{"formula": "AlAs2In3P2", "sg": "Cm, No. 8", "case": "biaxially strained by -1% in the (001) plane", "xc": "PBEsol", "hole mass (harmonic mean over directions) [m_e]": 0.113, "energy relative to the unstrained cell [meV/atom]": 1.737, "mean in-plane stress, positive in tension [GPa]": -1.093}
{"formula": "SSe3SnZr", "case": "sheet, uniaxial Δa/a0 = +3.6%, with a the shortest lattice vector", "xc": "vdW-DF-C09", "uniaxial stress, positive in tension [N/m]": 1.638}
{"formula": "sodium bismuth sulfide (NaBiS2)", "sg": "R-3m, No. 166", "case": "biaxially strained by +2.25% in the (0001) plane", "xc": "MACE-MPA-0 (machine-learned potential)", "energy relative to the unstrained cell [meV/atom]": 6.773, "mean in-plane stress, positive in tension [GPa]": 1.912}
{"formula": "SSe7W4", "sg": "Pm, No. 6", "xc": "PBE+D3(BJ)", "shortest distance from Se to its first shell of neighbours [Å]": 2.531, "longest distance from Se to its first shell of neighbours [Å]": 2.543}
{"formula": "Ge13Si3", "sg": "Cm, No. 8", "xc": "PET-OMat-S (machine-learned potential)", "formation energy [eV/atom]": 0.0}
{"formula": "Sb2Se2SnTe2", "case": "sheet", "xc": "RPBE", "remark": "doubtful", "electron affinity [eV]": 4.2}
{"formula": "C3Ge2", "sg": "R3m, No. 160", "case": "biaxially strained by -3% in the (0001) plane", "xc": "rVV10", "lattice constant a [Å]": 2.835, "lattice constant c [Å]": 47.58, "density [g/cm³]": 5.452, "mean distance to the nearest neighbour [Å]": 1.794, "shortest distance from Ge to its first shell of neighbours [Å]": 1.854, "longest distance from Ge to its first shell of neighbours [Å]": 2.549}
{"formula": "C2Ge2Si3Sn", "sg": "Pm, No. 6", "case": "under 20 GPa", "xc": "r2SCAN", "density of states within about 0.2 eV of the Fermi level [states/eV per atom]": 0.172}
{"formula": "GaIn2S2Te2", "sg": "Pm, No. 6", "xc": "PBE+D3(BJ)", "volume [Å³/atom]": 28}
{"formula": "HfS4Ti", "sg": "P-3m1, No. 164", "case": "+2% biaxial strain parallel to (0001), zero out-of-plane strain", "xc": "PBE+D3(BJ)", "lowest optical phonon at the zone centre (negative if imaginary) [cm⁻¹]": -25.85}
{"formula": "F7Hg2NaNi", "sg": "Imma, No. 74", "xc": "PBE+U", "largest spin moment on one atom [μB]": 1.850}
{"formula": "Hg5S3SeTe", "sg": "Imm2, No. 44", "xc": "r2SCAN", "volume [Å³/atom]": 29}
{"formula": "MgZn5O6", "sg": "P31m", "case": "+2% biaxial strain in the (10-10) plane", "xc": "PET-OMAD-S (machine-learned potential)", "energy relative to the unstrained cell [meV/atom]": 5.405, "mean in-plane stress, positive in tension [GPa]": 3.690}
{"formula": "B2 MnNi", "sg": "Pm-3m, No. 221", "case": "-4.5% uniaxial deformation along [111], cell otherwise fixed", "xc": "LDA", "density of states within about 0.2 eV of the Fermi level [states/eV per atom]": 0.775, "mean Fermi velocity [10⁵ m/s]": 3.519, "spin polarisation near the Fermi level [%]": -55.62, "largest spin moment on one atom [μB]": 3.491, "uniaxial stress, positive in tension [GPa]": -19.77}
{"formula": "CdMgSe3Zn", "sg": "P3m1, No. 156", "xc": "PBE", "formation energy [eV/atom]": -0.8}
{"formula": "HfO2SSn", "sg": "P4/mmm, No. 123", "xc": "PBE", "computed band gap [eV]": 0.8}